Simulation summary

We ran DFT (r2SCAN) on a substitutional silver impurity at the palladium site (Ag_Pd) (7-fold site) in Sr3PtPd8 [C2/m] (on 1 of 24 sublattice sites) and found that its energy of substitution is 0.30 eV.

We ran DFT (PBEsol) on a Zn-for-B substitution in monoclinic AgBO$_{2}$ [C2/m] (1 out of 8) and found that its energy of substitution is 4.60 eV.

When a substitutional manganese impurity at the magnesium site (Mn_Mg) in MgSc2Au [P4/mmm] (on 1 of 8 sublattice sites) is calculated with r²SCAN+rVV10, the energy of substitution is 0.52 eV.

When a substitutional bromine impurity at the fluorine site (Br_F) (site 1 of 4) in MgAu2F8 [P21/c] (on 1 of 32 sublattice sites) is calculated with TM (remark: doubtful: it includes the strain energy of another functional's geometry), the energy of substitution is 2.03 eV.

When a substitutional cobalt impurity at the manganese site (Co_Mn) in Heusler MnRu2Sb (on 1 of 8 sublattice sites) is calculated with hybrid DFT (HSE06), the energy of substitution is 0.39 eV.

When a substitutional lead impurity at the potassium site (Pb_K) in rhombohedral KNbO3 [R3m] (on 1 of 7 sublattice sites) is calculated with hybrid DFT (HSE06) (remark: doubtful: it includes the strain energy of another functional's geometry), the energy of substitution is 2.72 eV.

When a substitutional indium impurity at the silicon site (In_Si) (site 2 of 2) in MgBeSi2As4 [I-4] (on 1 of 10 sublattice sites) is calculated with rMS-RPBEl (remark: doubtful: it includes the strain energy of another functional's geometry), the energy of substitution is 0.47 eV.

When a substitutional sulfur impurity at the chlorine site (S_Cl) in Rb2KRhCl6 [P-3m1] (on 1 of 18 sublattice sites) is calculated with MACE-MPA-0 (machine-learned potential), the energy of substitution is 2.06 eV.

We ran MACE-MPA-0 (machine-learned potential) on C substituting for N in La3NTe3 [C2/m] (1 in 4) and found that its energy of substitution is 3.36 eV.

When a substitutional vanadium impurity at the arsenic site (site 3 of 4) in AsS2 [P21] (on 1 of 8 sublattice sites) is calculated with hybrid DFT (HSE06) (remark: doubtful: it includes the strain energy of another functional's geometry), the energy of substitution is -1.85 eV.

We ran DFT (r2SCAN) on a substitutional cobalt impurity at the titanium site (Co_Ti) in ilmenite-type MgTiO3 (on 1 of 8 sublattice sites) and found that its energy of substitution is 8.01 eV.

When a substitutional lithium impurity at the silver site (Li_Ag) in LaYAgZn [F-43m] (on 1 of 8 sublattice sites) is calculated with DFT (r2SCAN), the energy of substitution is 0.55 eV.

We ran r²SCAN+SOC on a substitutional sodium impurity at the tungsten site (Na_W) in WRh3 [P63/mmc] (on 1 of 6 sublattice sites) and found that its energy of substitution is 1.80 eV.

We ran BEEF-vdW on a substitutional copper impurity at the cobalt site (Cu_Co) in YCo2AlC [Cmcm] (on 1 of 12 sublattice sites) (remark: doubtful: it includes the strain energy of another functional's geometry) and found that its energy of substitution is 0.72 eV.

When Au substituting for Zn in Sc4ZrZn [P4/mmm] (1 in 4) is calculated with BEEF-vdW, the energy of substitution is -0.64 eV.

When a substitutional lithium impurity at the cobalt site (Li_Co) in TiCoSi [P-62m] (on 1 of 9 sublattice sites) is calculated with hybrid DFT (HSE06), the energy of substitution is 0.77 eV.

When La substituting for Y in CrB-type YSi [Cmcm] (1 in 16) is calculated with r²SCAN+SOC (remark: doubtful: it includes the strain energy of another functional's geometry), the energy of substitution is 0.53 eV.

We ran optB88-vdW on a substitutional copper impurity at the silver site (Cu_Ag) (next to 2 Ag and 10 Au) in Au13Ag3 [Amm2] (on 1 of 6 sublattice sites) (remark: doubtful: it includes the strain energy of another functional's geometry) and found that its energy of substitution is 0.20 eV.

We ran PET-OMat-S+D3(BJ) (machine-learned potential) on a substitutional indium impurity at the aluminum site (In_Al) in rhombohedral LaAlO3 (on 1 of 8 sublattice sites) and found that its energy of substitution is 5.23 eV.

We ran PET-MAD-S 1.6 (machine-learned potential) on a substitutional bismuth impurity at the niobium site (Bi_Nb) in Heusler NbRu2Al (on 1 of 8 sublattice sites) and found that its energy of substitution is 2.96 eV.

When a substitutional copper impurity at the silicon site (Cu_Si) in hexagonal YSi2 (on 1 of 16 sublattice sites) is calculated with DFT (r2SCAN), the energy of substitution is -1.64 eV.

When a substitutional silicon impurity at the arsenic site (Si_As) (site 2 of 2) in B5P2As2Sb [R3m] (on 1 of 6 sublattice sites) is calculated with AM05 (remark: doubtful: it includes the strain energy of another functional's geometry), the energy of substitution is 0.64 eV.

We ran hybrid DFT (HSE06) on a substitutional tellurium impurity at the arsenic site (Te_As) (site 4 of 5) in Ga7AlP3As5 [Cm] (on 1 of 10 sublattice sites) (remark: doubtful: it includes the strain energy of another functional's geometry) and found that its energy of substitution is 1.50 eV.

We ran DFT (PBEsol) on As substituting for O in reidite (ZrSiO4) [I41/a] (1 in 16) and found that its energy of substitution is 8.96 eV.